With SevenNet-l3i5 (machine-learned potential), we obtain for a neutral P(Co) center in monoclinic RuCoP2 (P21/m) (32-atom cell, from the pure elements) (remark: doubtful: it relaxed to a cell whose proportions differ from the given one's by over 8%) a formation energy E_f of 2.0 eV.

With PBEsol, we obtain for NdSb2O4I (P4/mmm) a volume of 17 Å³ per atom.

Calculations on a (110)-oriented surface of cubic MoNb2Ti (Fm-3m) (11.3 Å film) with SG4 (remark: doubtful) yield a N(E) within ~0.2 eV of EF of 1.506 states/eV per atom.

Calculations on a (110)-oriented surface of tetragonal Rh5Y4Sr (P4/mmm) (9.6 Å film) with r2SCAN (remark: doubtful) yield a N(E) within ~0.2 eV of EF of 0.599 states/eV per atom.

Calculations on a (10-10)-oriented surface of trigonal Ni2LaMgAs2 (P-3m1) (10.7 Å film) with PBEsol+DMFT yield a largest long-lived d-shell local moment in the paramagnetic state of 0.133 Bohr magnetons, a largest instantaneous d-electron local moment of 0.965 Bohr magnetons and a quasiparticle mass enhancement of 1.308.

With rVV10, we obtain for rhombohedral Te2Se (R3m) (remark: doubtful) an average electron effective mass of 0.11 m_0.

Calculations on rhombohedral ZrBi3Na3S8 (R-3m) with r2SCAN yield a formation energy per atom of -1.1 eV/atom.

Calculations on a neutral As-on-Al antisite (site 2 of 3) in Al6PAs5 (P-4m2) (48-atom cell, from the pure elements) with r2SCAN yield a formation energy E_f of 2.7 eV.

Calculations on a (10-10)-oriented surface of trigonal CdCaCs2I6 (P-3m1) (21.4 Å film) with HSE06 yield a theoretical smallest direct gap of 3.498 eV.

Calculations on the (001) surface of Sr2TcO4 (I4/mmm) (12.8 Å film) with r2SCAN yield a surface energy γ of 0.8 J/m2.

With PBEsol, we obtain for a W(La) center (site 1 of 2) in cubic La2O3 (Ia-3) (1 in 16) (remark: doubtful: differences from other cells or methods may come from unequal k-meshes, smearings or other settings) a highest spin moment of any atom of 1.427 Bohr magnetons.

With HSE03, we obtain for a (100)-oriented surface of monoclinic InSeO3F (P21/m) (8.4 Å film) a CBM depth below vacuum of 4.6 eV.